Calculations on BaPt2Cu3 (P6/mmm) with r²SCAN yield an energy of formation of -0.31 eV per atom.
With mBEEF, we obtain for InSSc₂ (R3m, rhombohedral) an energy of formation of -1.22 eV per atom.
Calculations on VBiO5 (C2/c) with BLYP (remark: doubtful: it includes the strain energy of another functional's geometry) yield an energy of formation of -1.54 eV per atom.
With r²SCAN, we obtain for LuSc2In2N5 (Imm2) an energy of formation of -1.24 eV per atom.
With PBEsol, we obtain for ordered Zr₀.₅Ti₂.₅GaN (Amm2, orthorhombic) an energy of formation of -1.16 eV per atom.
With r²SCAN, we obtain for AlCuSe₄Si (I4̄, tetragonal) an energy of formation of -0.65 eV per atom.
With HSE06, we obtain for CaSiZn (I4₁md, tetragonal) an energy of formation of -0.38 eV per atom.
Calculations on Cu₂Se₃Si (Imm2, orthorhombic) with optB86b-vdW yield an energy of formation of -0.25 eV per atom.
Calculations on Ba₃La₄O₉ (R3̄, rhombohedral) with PBEsol yield an energy of formation of -3.07 eV per atom.
Calculations on ordered Ta₁.₅Nb₀.₅W (Cmm2, orthorhombic) with MACE-MPA-0 (machine-learned potential) yield an energy of formation of -0.02 eV per atom.
With LDA, we obtain for Pb₆S₂Se₃ (C2/m, monoclinic) (remark: doubtful: it includes the strain energy of another functional's geometry) an energy of formation of -0.38 eV per atom.
With r2SCAN+D3(BJ), we obtain for Nb₂Ta (Cmmm, orthorhombic) an energy of formation of 0.00 eV per atom.
With rev-vdW-DF2, we obtain for Ge₂LaPdSi (I4mm, tetragonal) an energy of formation of -0.65 eV per atom.
With LDA, we obtain for CaNiAuSi2 (I-4m2) an energy of formation of -0.60 eV per atom.
Calculations on Sr2Co6Al3Ga (P-6m2) with SevenNet-0 (machine-learned potential) yield an energy of formation of -0.21 eV per atom.
Calculations on ordered Rb₂NaP₀.₅As₀.₅ (P6̄m2, hexagonal) with LDA yield an energy of formation of -0.34 eV per atom.
With PET-OMat-S (machine-learned potential), we obtain for Al₄AsGa₂Sb₅ (P3m1, trigonal) an energy of formation of -0.18 eV per atom.
With PBEsol, we obtain for Ti4BN3 (Pm-3m) an energy of formation of -1.62 eV per atom.
With rev-vdW-DF2, we obtain for BaBi₂Hf (R3̄m, rhombohedral) an energy of formation of -0.51 eV per atom.
Calculations on H₄Lu₂Te (R3̄m, rhombohedral) with AM05 yield an energy of formation of -0.75 eV per atom.
With optPBE-vdW, we obtain for La₃Li₄LuO₄ (I4mm, tetragonal) an energy of formation of -2.00 eV per atom.
With revTPSS, we obtain for CF₂In₂ (P3̄m1, trigonal) an energy of formation of -0.82 eV per atom.
With PET-OMat-S (machine-learned potential), we obtain for Cl₄In₂Se (I4/mmm, tetragonal) an energy of formation of -0.74 eV per atom.
With PBEsol, we obtain for vacancy-ordered double perovskite caesium hexachloroplumbate(IV) an energy of formation of -1.43 eV per atom.